{"compound": "interstitial C at the Σ3 (111)[1-10] symmetric tilt grain boundary in fluorite NiSi2", "system": "Γ = 1/0.88 atoms/nm²", "method": "r²SCAN", "remark": "not checked against measurements", "segregation energy from an interstitial site in bulk NiSi2 (negative if bound) (most stable site) [eV]": -1.35}